Calculated properties

H-type La2Si2O7 by DFT (r2SCAN) → percent a-axis strain at 1% volumetric strain 0.28, per cent change in b-axis length for a unit-cell volume change of 1 per cent 0.38, Δc/c (%) per 1% ΔV/V 0.27
epsilon-Cu3Sb by DFT (r2SCAN) → percent a-axis strain at 1% volumetric strain 0.01, per cent change in b-axis length for a unit-cell volume change of 1 per cent 0.06, Δc/c (%) per 1% ΔV/V 0.93
IrLaP [I41md, no. 109] by DFT (r2SCAN) → percent a-axis strain at 1% volumetric strain 0.40, Δc/c (%) per 1% ΔV/V 0.20
Zn2Si2As3P [C2] by DFT (r2SCAN) → percent a-axis strain at 1% volumetric strain 0.33, per cent change in b-axis length for a unit-cell volume change of 1 per cent 0.33, Δc/c (%) per 1% ΔV/V 0.34
tetragonal Lu2Ge2O7 by DFT (r2SCAN) → percent a-axis strain at 1% volumetric strain 0.34, Δc/c (%) per 1% ΔV/V 0.33
Bi2Ga4O9 [Pbam] by DFT (r2SCAN) → percent a-axis strain at 1% volumetric strain 0.44, per cent change in b-axis length for a unit-cell volume change of 1 per cent 0.31, Δc/c (%) per 1% ΔV/V 0.25
RuYSi [Pnma, no. 62] by DFT (r2SCAN) → percent a-axis strain at 1% volumetric strain 0.32, per cent change in b-axis length for a unit-cell volume change of 1 per cent 0.24, Δc/c (%) per 1% ΔV/V 0.44
Al2SrGe2 [P-3m1, no. 164] by DFT (r2SCAN) → percent a-axis strain at 1% volumetric strain 0.31, Δc/c (%) per 1% ΔV/V 0.39
Fe2Zr3Si3 [Cmcm, no. 63] by DFT (r2SCAN) → percent a-axis strain at 1% volumetric strain 0.28, per cent change in b-axis length for a unit-cell volume change of 1 per cent 0.39, Δc/c (%) per 1% ΔV/V 0.33
Ni4LaSi [Cmmm, no. 65] by DFT (r2SCAN) → percent a-axis strain at 1% volumetric strain 0.41, per cent change in b-axis length for a unit-cell volume change of 1 per cent 0.38, Δc/c (%) per 1% ΔV/V 0.21
3R-AlCuO2 by DFT (r2SCAN) → percent a-axis strain at 1% volumetric strain 0.41, Δc/c (%) per 1% ΔV/V 0.18
InNb2C MAX phase [P63/mmc, no. 194] by DFT (r2SCAN) → percent a-axis strain at 1% volumetric strain 0.35, Δc/c (%) per 1% ΔV/V 0.29
B27 TiSi by DFT (r2SCAN) → percent a-axis strain at 1% volumetric strain 0.41, per cent change in b-axis length for a unit-cell volume change of 1 per cent 0.29, Δc/c (%) per 1% ΔV/V 0.30
211 MAX phase AlTi2C by DFT (r2SCAN) → percent a-axis strain at 1% volumetric strain 0.32, Δc/c (%) per 1% ΔV/V 0.36
Cu3BaO4 [Cmmm, no. 65] by DFT (r2SCAN) → percent a-axis strain at 1% volumetric strain 0.09, per cent change in b-axis length for a unit-cell volume change of 1 per cent 0.09, Δc/c (%) per 1% ΔV/V 0.82
GdNi2Sn2 [P4/nmm] by DFT (r2SCAN) → percent a-axis strain at 1% volumetric strain 0.36, Δc/c (%) per 1% ΔV/V 0.27